With LDA on r2SCAN+rVV10 geometries, we obtain for an unsupported 3-cation-layer ZrO2 (011) slab cleaved from the antipolar Pbca phase (indexed on a 10.1 × 5.3 × 5.1 Å cell, bare) (remark: not checked against measurements) a bulk energy of the parent phase with respect to monoclinic P21/c bulk of 26.4 meV per cation. With one-shot HSE06 on r2SCAN+rVV10 orbitals and geometries, we obtain for a freestanding (100)-oriented tetragonal Hf0.5Zr0.5O2 (P42/nmc) thin film with a thickness of 8 cation layers (indexed on a 3.6 × 3.6 × 5.2 Å cell, Hf and Zr in alternate planes, with 1 × (O replaced by NH) on each face per 37 Å² cell) (remark: not checked against measurements) a bulk energy of the parent phase with respect to monoclinic P21/c bulk of 125.5 meV per cation. Calculations on a slab model of the orthorhombic Pca21 HfO2 (001) surface (free-standing, 6 cation layers) (polar axis c, with 1 × (3 O replaced by 2 N) on each face per 26 Å² cell, faces named by its polarization as cut) with LDA on r2SCAN+rVV10 geometries (remark: not checked against measurements) yield a bulk energy of the parent phase with respect to monoclinic P21/c bulk of 48.6 meV per cation.